[DFT (LDA)] lead cadmium tin telluride (Pb₂CdSnTe₄) in R3m, no. 160, neutral vacancy on the Pb sublattice (site 1 of 2), 32 atoms per supercell, pure elements as reference (remark: doubtful: it includes the strain energy of another functional's geometry): ΔEf = 1.70 eV
[DFT-HSE06] intermetallic Pd₉AuSn₂ in P4/mmm, no. 123, neutral vacancy on the Pd sublattice (site 2 of 4), 24 atoms per supercell, pure elements as reference (remark: doubtful: it includes the strain energy of another functional's geometry): ΔEf = 1.22 eV
[DFT (LDA)] intermetallic ScTi₂Ga₄ in I4/mmm, no. 139, neutral Ga-on-Sc antisite defect, 28 atoms per supercell, pure elements as reference (remark: doubtful: it includes the strain energy of another functional's geometry): ΔEf = 2.59 eV
[DFT-PBEsol] In₂SbTe in P4/mmm, no. 123, neutral vacancy on the Te sublattice, 32 atoms per supercell, pure elements as reference (remark: doubtful): ΔEf = 1.41 eV
[DFT-r2SCAN] scandium gallium oxide (Sc₆Ga₂O) in Fm3̄m, no. 225, neutral vacancy on the O sublattice, 36 atoms per supercell, pure elements as reference: ΔEf = 6.55 eV
[MACE-MPA-0 (machine-learned potential)] PdZn7 in Fm-3m, neutral Pd-on-Zn antisite (next to 2 Pd and 10 Zn), 32-atom cell, Pd-rich: ΔEf = -1.29 eV
[DFT-r2SCAN] intermetallic Be₁₂Nb in I4/mmm, no. 139, neutral Be-on-Nb antisite defect, Nb-rich limit, 52-atom supercell: ΔEf = 3.70 eV
[HSE06+D3(BJ)] Pt₃ZrS₂Se₆ in P3m1, no. 156, neutral Li interstitial, 36 atoms per supercell, pure elements as reference (remark: doubtful: it includes the strain energy of another functional's geometry): ΔEf = -1.79 eV